DFT results

| compound | space group | functional | formation energy per atom [eV atom⁻¹] |
|---|---|---|---|
| In2CO | R-3m | r2SCAN+rVV10 | -0.22 |
| AlSrB2O6 | R-3 | r2SCAN | -2.75 |